First-principles data

harmonic transition-state theory on r²SCAN+rVV10//rev-vdW-DF2 predicts that the reaction Al(CH3CH(CH2)CH3)3* → Al(CH3CH(CH2)CH3)2* + CH3CH(CH2)CH3* on Al/Ni-terminated NiAl(110) precovered with 3.0 (EtCp) per nm² (1.64 nm² cell) (remark: the same calculation in rev-vdW-DF2 missed its lab check on clean surfaces' barriers; only an estimate, as no saddle converged; may be too fast, as any rise to the separated fragments isn't counted) has a log10 k_fwd (s⁻¹) at 200 °C of -21.4, a log10 k_fwd (s⁻¹) at 300 °C of -15.7, a log10 k_fwd (s⁻¹) at 400 °C of -11.7 and a common logarithm of the reaction probability per surface collision from the gas phase at 300 °C, layer blocking not included of -26.4. r²SCAN+rVV10 on rescaled rev-vdW-DF2 geometries gives a single cobalt atom substituted into the copper lattice 2.1 Å beneath the (111) face (remark: the same calculation in rev-vdW-DF2 missed its lab check on pure metals; its moment differs between functionals, so its structure may too; a lower magnetic state may have been missed) an E_f(Co_Cu) referenced to solid Cu and FM bulk Co of 0.54 eV. harmonic transition-state theory on optB88-vdW//rev-vdW-DF2 gives RhCl₃* dissociation to RhCl₂* + Cl* on O/Rh(111) with 9.9 O atoms/nm² (1.01 nm² cell) (remark: the same calculation in rev-vdW-DF2 missed its lab check on clean surfaces' barriers; the layer rearranges into a higher form than its reference, and a lower one may exist; the search may have missed a lower arrangement of the layer) a log10 k_fwd (s⁻¹) at 200 °C of 6.0, a log10 k_fwd (s⁻¹) at 300 °C of 7.2, a log10 k_fwd (s⁻¹) at 400 °C of 8.1, a log10 of the site-normalized backward rate constant in s⁻¹ at unit coverages, 300 °C of 10.3 and a common logarithm of the reaction probability per surface collision from the gas phase at 300 °C, layer blocking not included of 0.0. r²SCAN ΔSCF on r²SCAN+rVV10 geometries predicts that a C atom (bonded to 2 F and 2 C; one of 4 alike) of intact adsorbed octafluorocyclobutane on bare (001) surface of C54-TiSi₂ (coverage 0.64 per nm²) (remark: its lab check passed, but had no case like this; the thin slab distorts; the surface is metastable, as it has a lower form; at best metastable, as a reacted form is lower) has a C 1s BE (vs. E_F, one-point calibration to experiment) of 290.91 eV. r2SCAN predicts that Zn-site Ti (Ti(Zn)) in ZnSe (net spin 1 μB at charge +1 and 2 μB at charge 0) (remark: such values missed their lab check) has a lattice relaxation energy in charge state +1, starting from the relaxed structure of charge state 0 of 0.27 eV, a Huang–Rhys factor on the q = +1 potential energy surface, starting from the q = 0 structure of 12, an effective phonon energy ħΩ in charge state +1, along the +1/0 configuration coordinate of 21 meV, a lattice relaxation energy in charge state 0, starting from the relaxed structure of charge state +1 of 0.27 eV, a Huang–Rhys factor on the q = 0 potential energy surface, starting from the q = +1 structure of 12 and an effective phonon energy ħΩ in charge state 0, along the +1/0 configuration coordinate of 21 meV. r²SCAN+rVV10//rev-vdW-DF2 predicts that the RhH(PF₃)₂ + H → Rh(PF₃)₂ + H₂ reaction with all species adsorbed on Al/Rh-terminated RhAl(110) (remark: the same calculation in rev-vdW-DF2 missed its lab check; only an estimate, as no saddle converged) has a barrier height from the separately adsorbed reactants of 0.39 eV. RPBE//rev-vdW-DF2 predicts that the reaction Ti(CH3)2Cp2* + H* → Ti(CH3)Cp2* + CH4* on Si-terminated TiSi(210) (axes b < c < a) (remark: this method puts whole depositions too far uphill) has a reaction energy at infinite separation of the adsorbed species of -0.65 eV. PBE0-D3(BJ)//ωB97X-D3(BJ) gives the gas-phase ligand exchange Hf(N(CH3)2)3Cp + BH3 → HfH(N(CH3)2)2Cp + BH2N(CH3)2 (remark: not checked against measurements) a ΔH_TS (298 K, singlet, step 2 of 2, vs. separated reactants) of -137.2 kJ mol⁻¹. r²SCAN-D4//ωB97X-D3(BJ) gives the reaction of SnCl₂ with CH₃SH to form Sn(CH₃S)Cl and HCl in the gas phase (remark: the same calculation in ωB97M-V missed its lab check on activation energies; the saddle lies below the separated products) a ΔH‡(298 K) relative to separated reactants on the singlet surface of -5.7 kJ mol⁻¹. CCSD(T)//ωB97X-D3(BJ) gives the gas-phase dissociation GaF3(SMe2) → GaF2(SMe2) + F (remark: not checked against measurements) a ΔE_diss(0 K) of 5.65 eV. DD-PBE0 on HSE06 geometries gives Al on Y's site in cubic Y2O3 (Ia-3) (charge +2, spin 1, on the Y site with 6 O at a mean 2.28 Å, about C2 symmetry, nucleus: Y with 6 O at 2.22 to 2.48 Å, 2.34 Å from the atom with the most spin, mean of 2 alike) a spin density integrated over the atom's Voronoi cell of -0.006 electrons. B2GP-PLYP-D3(BJ)//ωB97X-D3(BJ) predicts that the process e⁻ + Nb(C(CH3)3)Cl₄(g) → NbCl₄⁺(g) + C(CH3)3(g) + 2 e⁻ (remark: not checked against measurements) has a thermodynamic threshold energy at 0 K of 9.02 eV. rev-vdW-DF2 + harmonic transition-state theory gives inward C diffusion at Ti(0001) (1.9 C atoms/nm², from its most stable site on the surface to that up to 2.15 Å deep) (remark: this method missed its lab check; magnetic, but relaxed without spin) a log₁₀[k(200 °C)/s⁻¹] of 11.5, a log₁₀[k(300 °C)/s⁻¹] of 11.8 and a log₁₀[k(400 °C)/s⁻¹] of 12.0. HSE06 gives Y on Hf's site next to interstitial H in HfZrO4 (Pc) (polar orthorhombic phase, Hf and Zr in alternate (001) planes, charge +1, spin 1/2, about C1 symmetry) a total hydrogen spin population of 0.00 electrons, a total hafnium spin population of -0.01 electrons, a total oxygen spin population of 1.04 electrons, a total yttrium spin population of 0.00 electrons and a total zirconium spin population of -0.03 electrons. r²SCAN with a full core hole predicts that an O atom (neighbours Ga at 1.82 Å (which has 4 O), Zn at 1.96 Å (4 O), In at 2.12 Å (6 O)) in amorphous multicomponent oxide with In, Ga and Zn cations in a mole ratio of 2:1:3 (defect-free, quenched sample 7, 1 eV broadening, energy scale calibrated to ZnO's measured peak) (remark: not checked against measurements; a learned potential made the glass) has an O K-edge XAS peak cross-section (1st of 3 peaks) of 0.95 Mb, a σ_abs at O K-edge peak 2 of 3 of 0.97 Mb and an O K-edge NEXAFS cross section at the 3rd of 3 maxima of 0.54 Mb. HSE06 gives a Ga–Ga defect pair (Ga(As)–Ga(As)) in GaAs (charge -1, spin 1/2, about C1 symmetry, nucleus: As with 4 Ga at 2.45 to 2.47 Å, 3.99 Å from the atom with the most spin) (remark: sensitive to the k-mesh) a ⁷⁵As NQCC of -10.9 MHz, an EFG asymmetry (V_xx − V_yy)/V_zz of 0.50, a spin density integrated over the atom's Voronoi cell of 0.036 electrons, a l = 0 projected spin population in the atom's PAW sphere of 0.001 electrons and a N_p↑ − N_p↓ in the atom's PAW sphere of 0.021 electrons.